First-principles data

Task: estimate the optB88-vdW result for Ni3Rh4 [Cm, no. 8].
Answer: net magnetic moment 0.3 μB/atom

Task: estimate the PBEsol result for FeHf2N [P63/mmc, no. 194].
Answer: net magnetic moment 0.2 μB/atom

Q: What does HSE12 give for Ba2EuSb2 [P-3m1, no. 164]?
A: The net magnetic moment is 1.4 μB/atom.

Q: What does r2SCAN give for neptunium disilicide [C2/c, no. 15] (+1.5% (001) biaxial strain)?
A: The net magnetic moment is 0.0 μB/atom.

Task: estimate the MS-B86bl result for CoHgNi2 [P4/mmm, no. 123] (at the lattice parameters of CoNi2Zn).
Answer: net magnetic moment 0.7 μB/atom

Q: What does PBEsol give for Cr4SnS8 [F-43m] (spins parallel)?
A: The net magnetic moment is 0.9 μB/atom.

Q: What does r2SCAN give for VPd3 [P63/mmc] (-0.75% biaxial strain in the (0001) plane)?
A: The net magnetic moment is 0.3 μB/atom.

Q: What does BLYP give for MnTiF6 [R-3]?
A: The net magnetic moment is 0.6 μB/atom.